DFT results

Compound; Symmetry; Case; Functional; Result
CdI2-type CaI₂; -; 2D sheet, 4 layers thick; r2SCAN+D3(BJ); electron effective mass m* 0.63 m₀
Ni₇Fe; P6̄m2, no. 187; -; SCAN+rVV10; "density of electronic states g(E) within roughly 0.4 eV on either side of the Fermi level 1.012 states/eV per atom; near-EF spin polarization -71.69 %; maximum local spin moment 2.747 μB"
LiKS; P6₃/mmc, no. 194; (112̄0) facet, film 10.4 angstroms in thickness; DFT (PBEsol); surface energy σ 0.5 J m-2
Pd6Ge2Sb; P-62m; -; PET-OMat-S (machine-learned potential); enthalpy of formation -0.5 eV per atom